Simulation summary

Task: estimate the r²SCAN result for monoclinic PdAu2Sn2 (C2/c, No. 15).
Answer: interband ε2 (0.5 eV) 105, interband ε2 (0.75 eV) 75, interband ε2 (1 eV) 54, interband ε2 (1.25 eV) 41, interband ε2 (1.5 eV) 36 and interband ε2 (2 eV) 24

Q: What does r²SCAN give for hexagonal HfFe4B (P6/mmm, No. 191)?
A: The interband ε2 (0.5 eV) is 68, the interband ε2 (0.75 eV) is 62, the interband ε2 (1 eV) is 44, the interband ε2 (1.25 eV) is 36, the interband ε2 (1.5 eV) is 29 and the interband ε2 (2 eV) is 25.

Q: What does r²SCAN give for orthorhombic Sr3IrZn2 (Pnma, No. 62)?
A: The calculated band gap is 0.00 eV.

Q: What does r²SCAN give for tetragonal VMn5Al4 (P4/mmm, No. 123)?
A: The nearest neighbours (V–Mn) is 2.60 Å and the nearest neighbours (Mn–Al) is 2.63 Å.

Task: estimate the r2SCAN+rVV10 result for Rb4CeU3Te8 (R-3m).
Answer: site moments (Ce) 1.09 μB and site moments (U) 2.80 μB

Q: What does r2SCAN+U give for rhombohedral Li2BiPuO6 (R-3, No. 148)?
A: The electrons per atom (filled shells, Bi 6s) is 1.8, the band centre from the valence band top (filled shells, Bi 6s) is -8.03 eV, the electrons per atom (filled shells, Bi 6p) is 1.1, the band centre from the valence band top (filled shells, Bi 6p) is -4.05 eV, the electrons per atom (filled shells, Pu 6d) is 1.7 and the band centre from the valence band top (filled shells, Pu 6d) is -3.84 eV.

Task: estimate the r²SCAN result for orthorhombic LaPd5Sn2 (Immm, No. 71).
Answer: electrons per atom (filled shells, La 5d) 1.9, band centre from the Fermi level (filled shells, La 5d) -2.40 eV, electrons per atom (filled shells, La 4f) 0.2, band centre from the Fermi level (filled shells, La 4f) -1.99 eV, electrons per atom (filled shells, Pd 4d) 9.3 and band centre from the Fermi level (filled shells, Pd 4d) -3.04 eV

Task: estimate the r²SCAN result for monoclinic calcium sulfite (P21/m, No. 11).
Answer: field gradient Vzz (Ca) -1.58 ×10²¹ V/m², field gradient's asymmetry (Ca) 0.57, quadrupole coupling size (Ca) 1.56 MHz, highest NQR line (Ca) 0.324 MHz, field gradient Vzz (S) -20.8 ×10²¹ V/m² and field gradient's asymmetry (S) 0.02